Simulation summary

With GGA-PBEsol, we obtain for the (110) surface of Zr4RuRh (space group P4/mmm) (4.6 Å thin film) a surface energy per unit area of 1.86 J/m².